Formula & Space group & System & Functional & Result \\
\hline
antiperovskite AlTi3C & - & +2.25% uniaxial strain along [110] & PBEsol & density of states within about 0.2 eV of the Fermi energy 0.611 states/eV per atom; E_strained − E_unstrained 5.230 meV per atom; stress along the uniaxial loading direction (positive for tension) 5.197 GPa \\
InB3P3Sb & P3m1 & - & r2SCAN+rVV10 & density of states within about 0.2 eV of the Fermi energy 0.159 states/eV per atom \\